Calculated properties

We ran MACE-MPA-0 (machine-learned potential) on Ni₆MnZr (P4/mmm) and found that its formation enthalpy is -0.25 eV per atom. When ZnMnSc₆N₂ (R32) is calculated with PET-OMat-S (machine-learned potential), the formation enthalpy is -0.82 eV per atom. We ran DFT-LDA on Ag9Li (Pmmm) (remark: doubtful: it includes the strain energy of another functional's geometry) and found that its formation enthalpy is -0.02 eV per atom. When ordered Cs₀.₇₅Na₀.₂₅Te (Immm) is calculated with AM05 (remark: doubtful: it includes the strain energy of another functional's geometry), the formation enthalpy is -0.78 eV per atom. When ordered Hf₀.₅Zr₀.₅NiAuAl (P3m1) is calculated with PET-OMat-S (machine-learned potential), the formation enthalpy is -0.60 eV per atom. We ran vdW-DF-cx on InHg₂RbTe₄ (I222) (remark: doubtful: it includes the strain energy of another functional's geometry) and found that its formation enthalpy is -0.38 eV per atom. We ran HSE on TiSe (P63/mmc) (remark: doubtful: it includes the strain energy of another functional's geometry) and found that its formation enthalpy is -1.19 eV per atom. As measured, TiSe (phase not stated) has a formation enthalpy of -222 kJ/mol (298.15 K, provisional value, uncertainty 42 kJ/mol, phase homogeneity range uncertain, calorimetry). When MnMg₂N₃ (P1̄) is calculated with WC (remark: doubtful: it includes the strain energy of another functional's geometry), the formation enthalpy is -0.77 eV per atom.